Calculated properties

1. gaseous Se(NMe2)2⁺, doublet, cation of: bis(dimethylamido)selenium: ωB97X-D3(BJ) stockholder (Hirshfeld) charge on Se 0.43 e, minimum q_Hirshfeld among the NMe₂ ligands 0.18 e, most positive Hirshfeld fragment charge of a dimethylamido (NMe2) ligand 0.40 e, integrated spin density on the Se atom (Hirshfeld partitioning) 0.37, minimum Hirshfeld spin population on a single dimethylamido ligand 0.04, max. Hirshfeld spin on one NMe2 ligand 0.60
2. gaseous SeH(OEt)⁺, doublet, cation of: ethoxohydridoselenium: ωB97X-D3(BJ) (remark: the ion is at best metastable) stockholder (Hirshfeld) charge on Se 0.60 e, Hirshfeld charge of the monatomic H ligand on the Se center 0.12 e, Hirshfeld charge on the ethoxy ligand 0.27 e, integrated spin density on the Se atom (Hirshfeld partitioning) 0.65, integrated spin density on the monoatomic H ligand of the central Se (Hirshfeld partitioning) 0.01, spin population on the ethoxido ligand from Hirshfeld analysis 0.34
3. gaseous Se(NH2)(NEtMe), name: amido(ethylmethylamido)selenium: ωB97X-D3(BJ) stockholder (Hirshfeld) charge on Se 0.13 e, net Hirshfeld charge on the amido (NH2) group -0.06 e, sum of Hirshfeld atomic charges over the ethylmethylamido ligand -0.07 e
4. gaseous SeH(OiPr)⁺, doublet, cation of: hydrido(isopropoxo)selenium: ωB97X-D3(BJ) (remark: the ion is at best metastable) stockholder (Hirshfeld) charge on Se 0.58 e, Hirshfeld charge of the monatomic H ligand on the Se center 0.12 e, Hirshfeld charge q(OiPr) 0.30 e, integrated spin density on the Se atom (Hirshfeld partitioning) 0.65, integrated spin density on the monoatomic H ligand of the central Se (Hirshfeld partitioning) 0.01, Hirshfeld spin population (Nα − Nβ) of the iPrO moiety 0.34
5. gaseous SeMe(SMe), name: (methanethiolato)(methyl)selenium: ωB97X-D3(BJ) stockholder (Hirshfeld) charge on Se 0.03 e, charge on the methyl ligand from Hirshfeld population analysis 0.00 e, Hirshfeld charge on the methanethiolato ligand -0.03 e
6. gaseous SeHCl⁻, doublet, anion of: chlorohydridoselenium: ωB97X-D3(BJ) stockholder (Hirshfeld) charge on Se -0.38 e, stockholder (Hirshfeld) charge on H 0.00 e, stockholder (Hirshfeld) charge on Cl -0.62 e, integrated spin density on the Se atom (Hirshfeld partitioning) 0.68, integrated spin density on the H atom (Hirshfeld partitioning) 0.01, integrated spin density on the Cl atom (Hirshfeld partitioning) 0.30
7. gaseous Se(CF3)⁺, triplet, cation of: (trifluoromethyl)selenium: ωB97X-D3(BJ) stockholder (Hirshfeld) charge on Se 0.74 e, sum of Hirshfeld atomic charges over the CF3 group 0.26 e, integrated spin density on the Se atom (Hirshfeld partitioning) 1.93, CF3 Hirshfeld spin population 0.07
8. gaseous Se(SiH3), name: (silyl)selenium: ωB97X-D3(BJ) stockholder (Hirshfeld) charge on Se -0.07 e, Hirshfeld charge on SiH3 0.07 e, integrated spin density on the Se atom (Hirshfeld partitioning) 0.91, Hirshfeld spin on the silyl ligand 0.09
9. gaseous SeO2Cl2, name: dichlorodioxoselenium: ωB97X-D3(BJ) stockholder (Hirshfeld) charge on Se 0.64 e, Hirshfeld charge per O atom -0.31 e, Hirshfeld charge per Cl atom -0.01 e
10. gaseous Se(vinyl), name: vinylselenium: ωB97X-D3(BJ) stockholder (Hirshfeld) charge on Se -0.02 e, net Hirshfeld charge of the vinyl fragment 0.02 e, integrated spin density on the Se atom (Hirshfeld partitioning) 0.78, sum of Hirshfeld atomic spin populations over the vinyl ligand 0.22